DFT results

vdW-DF2 predicts that Cd2GaBiO6 (space group R3) has a minimum optical phonon frequency ω_min at the Γ point (imaginary modes negative) of 89.86 cm^-1.

SevenNet-0 (machine-learned potential) gives LaAuIn₅ (space group #123) a minimum optical phonon frequency ω_min at the Γ point (imaginary modes negative) of 29.47 cm^-1.

PET-OMat-S (machine-learned potential) predicts that MgWN₂ (space group #194) has a minimum optical phonon frequency ω_min at the Γ point (imaginary modes negative) of 84.66 cm^-1.

GAM predicts that Hg₅ZnS₄Te₂ (space group #156) has a minimum optical phonon frequency ω_min at the Γ point (imaginary modes negative) of 15.25 cm^-1.

MEAM (force field) predicts that MnFe3Co2 (space group Pm) has a minimum optical phonon frequency ω_min at the Γ point (imaginary modes negative) of 40.22 cm^-1.

r2SCAN+D3(BJ) gives C₁₆H₁₀ZnN₄O₂ (space group #2) (pressurized to 1 GPa) a minimum optical phonon frequency ω_min at the Γ point (imaginary modes negative) of -92.30 cm^-1.

PET-OMat-S (machine-learned potential) predicts that VFeCoAg (space group #47) has a minimum optical phonon frequency ω_min at the Γ point (imaginary modes negative) of 74.81 cm^-1.

HSE06+D3(BJ) gives C5H5N3O (space group P-1) (at 4 GPa) a minimum optical phonon frequency ω_min at the Γ point (imaginary modes negative) of 66.66 cm^-1.

PET-OMAD-S (machine-learned potential) predicts that ZnInSiN₃ (space group #9) has a minimum optical phonon frequency ω_min at the Γ point (imaginary modes negative) of 109.7 cm^-1.

PET-OMAD-S (machine-learned potential) gives Ca₂Al₃Ga₅ (space group #38) a minimum optical phonon frequency ω_min at the Γ point (imaginary modes negative) of -33.15 cm^-1.

PBEsol predicts that MoNi3 (space group P63/mmc) has a minimum optical phonon frequency ω_min at the Γ point (imaginary modes negative) of 130.7 cm^-1.

PBEsol predicts that Al₄P₃As (space group #160) (with the lattice vectors of Ga₄P₃As) has a minimum optical phonon frequency ω_min at the Γ point (imaginary modes negative) of 66.11 cm^-1, a relative permittivity εr (electronic contribution, averaged over directions) of 8.547, a directionally averaged long-wavelength refractive index of 2.924 and a birefringence Δn (ne − no) of 0.001.

r2SCAN gives Au₃Ag₄In₂ (space group #12) a minimum optical phonon frequency ω_min at the Γ point (imaginary modes negative) of 47.06 cm^-1.

MACE-MPA-0 (machine-learned potential) predicts that cadmium stannate (Cd₂SnO₄) (space group #70) has a minimum optical phonon frequency ω_min at the Γ point (imaginary modes negative) of 41.02 cm^-1.

rVV10 predicts that CIN (space group #59) (pressurized to 1.5 GPa) has a minimum optical phonon frequency ω_min at the Γ point (imaginary modes negative) of 60.78 cm^-1.

PBEsol predicts that VTa8 (space group I4/mmm) has a minimum optical phonon frequency ω_min at the Γ point (imaginary modes negative) of 76.94 cm^-1.